DFT-HSE06 gives a neutral missing Ge atom (site 8 of 9) in Ge9Si2Sn3 in P1, no. 1 (28-atom cell) a calculated occupied-unoccupied gap of 0.000 eV.
DFT-HSE06 gives a Sb-for-Te substitution (site 3 of 4) in Cd5MgS2Te4 in P3m1, no. 156 (1 in 12) a calculated occupied-unoccupied gap of 0.000 eV.
DFT-PBEsol gives a S-for-N substitution in InNTi3 in R-3m, no. 166 (1 in 7) (remark: doubtful: the moment doesn't fit the electron count, so bands are partly filled on this k-mesh) a calculated occupied-unoccupied gap of 0.000 eV.
DFT-HSE06 gives Ru substituting for Gd (site 1 of 2) in Gd2O3 in Ia-3 (1 in 16) a calculated occupied-unoccupied gap of 2.474 eV, a total magnetization of the cell of 106 μB and a highest spin magnetic moment among all atomic sites of 6.926 μB.
DFT-PBEsol predicts that an As-for-S substitution (site 1 of 7) in Mg2S7SeZn6 in Pm, no. 6 (1 in 14) has a calculated occupied-unoccupied gap of 0.000 eV.
DD-r2SCANH predicts that a Ta-for-Ga substitution in chalcopyrite CuGaSe2 in I-42d, no. 122 (1 in 10) has a calculated occupied-unoccupied gap of 0.732 eV, a total magnetization of the cell of 2 μB and a highest spin magnetic moment among all atomic sites of 1.159 μB.
mBEEF predicts that Pb substituting for In (site 1 of 5) in In5GaP4Sb2 in Pm (1 in 10) has a calculated occupied-unoccupied gap of 0.000 eV.
DFT-r2SCAN predicts that a neutral missing Mn atom in double perovskite MnNiO6Sc2 (40-atom cell) (remark: not the ground state) has a calculated occupied-unoccupied gap of 0.000 eV.